Calculated properties

With r2SCAN+rVV10, we obtain for a free-standing (001) film of 4 cation layers cut from tetragonal (P42/nmc) ZrO2 (indexed on a 3.6 × 3.6 × 5.2 Å cell, with 2 H2O taken up on each face per 26 Å² cell) (remark: not checked against measurements; it may have no barrier to the lower form; only metastable) an interlayer relaxation between cation layers 1 and 2 relative to the bulk (numbered from the surface, averaged over both faces) of 0.3 % and an interlayer relaxation between cation layers 2 and 3 relative to the bulk (numbered from the surface, averaged over both faces) of 0.1 %.